Computed values

(0001)-oriented β-Si$_{3}$N$_{4}$ capped with F and NH at respective areal densities of 6.0 and 6.0 per nm², etch step (*N)2(*NH)SiF + HF(g) → (*N)2SiF2···*NH2 (HF adding across the Si-N back bond (to *NH)), 1.50 nm² cell by transition-state theory on HSE06-D3(BJ)//r2SCAN+rVV10 with a CCSD(T) cluster correction (remark: r2SCAN+rVV10 missed its lab check on barriers) -> log10 of the elementary-step rate per free surface site in s⁻¹ from the gas at p = 1 Torr and T = 25 °C -18.2, log10 of the elementary-step rate per free surface site in s⁻¹ from the gas at p = 1 Torr and T = 250 °C -9.4, log10 of the elementary-step rate per free surface site in s⁻¹ from the gas at p = 1 Torr and T = 600 °C -4.7, log₁₀[k(25 °C)/s⁻¹] for reaction from the adsorbed complex -11.6
the aqueous cleavage of the Ta-O bond of TaO(OH)2-OTaO(OH)2 (a cluster model of Ta2O5) by NH2OH (by its O), 3 further explicit waters, etchant at 1 mol/L, a path on which the metal first binds the new group by ωB97M-V/C-PCM//B3LYP-D4 (remark: this method missed its lab check; includes the metal's uptake of water; the metal may hold too few waters; forms with a further bridge, which can be much lower, were left out) -> relative Gibbs energy of the pre-reactive complex (25 °C, separated reactants as zero) -94.6 kJ/mol, relative Gibbs energy of TS1 (Ta-O bond forming and H transfer, 25 °C, separated reactants taken as zero) -72.6 kJ/mol, G(first intermediate) − G(separated reactants) at 25 °C (intermediate with the bond intact and a new non-water group on the metal) -116.9 kJ/mol, free energy of the hydrogen-transfer transition state TS2 with respect to the isolated reactants at 25 °C -90.9 kJ/mol, Gibbs free energy of the second intermediate (bond intact, new non-water ligand on the metal) relative to the separated reactants at 25 °C -89.4 kJ/mol, free energy of the third transition state (Ta-O bond breaking) with respect to the isolated reactants at 25 °C -51.1 kJ/mol
reaction Ru(acac)3* → Ru(acac)2* + acac* on Ru(0001) precovered with 3.8 NH per nm², 1.59 nm² cell, acac: acetylacetonate by rev-vdW-DF2 (remark: this method missed its lab check on clean surfaces' barriers; the barrier may be too high, as the path starts above the reactants' lowest state; DFT didn't follow the whole path) -> forward activation barrier from the adsorbed reactant 0.53 eV
CH$_{3}$CHCH* → CH$_{2}$CHCH* + H* on the Si-terminated C54-TiSi$_{2}$(111) surface by rev-vdW-DF2 (remark: this method missed its lab check) -> forward activation barrier from the adsorbed reactant 1.24 eV
NH$_{3}$ on α-cristobalite SiO$_{2}$ (101) with 4.9 OCH$_{3}$ per square nanometre, coverage 0.61 per nm², intact by r2SCAN+rVV10 (remark: distant slab atoms move, so it may depend on the cell's size; at best metastable, as a reacted form is lower in r2SCAN+rVV10) -> surface distortion energy 0.08 eV, adsorbate deformation energy 0.00 eV, adsorbate-slab interaction energy, excluding deformation energies -0.37 eV, nonlocal dispersion component of E$_{ads}$ -0.12 eV, ΔE$_{ZPE}$ on adsorption 0.06 eV, harmonic wavenumber of the highest-frequency adsorbate mode 3571 cm⁻¹
the gas-phase dissociative electron attachment e⁻ + COF2 → CF2 + O⁻ by PBE0-D3(BJ)//ωB97X-D3(BJ) (remark: not checked against measurements) -> thermodynamic threshold energy at 0 K 5.54 eV
Mo(CO)3⁺ + C6H6 + 2e⁻ channel in electron ionization of gas-phase Mo(C6H6)(CO)3 by r2SCAN-D4//ωB97X-D3(BJ) (remark: not checked against measurements) -> thermodynamic threshold energy at 0 K 10.70 eV
Al(CH$_{2}$CHCH$_{2}$)I* → AlI* + CH$_{2}$CHCH$_{2}$* on Al/Co-terminated CoAl(110) by rev-vdW-DF2 (remark: an earlier saddle may be higher) -> d(Al–C) at the transition state for the bond being cleaved 3.43 Å, rigid-slab imaginary frequency at the first-order saddle point, given as a positive number 37 cm⁻¹, net QTAIM charge on the adsorbate in the transition state 0.24 e, zero-point energy contribution to the forward activation barrier 0.03 eV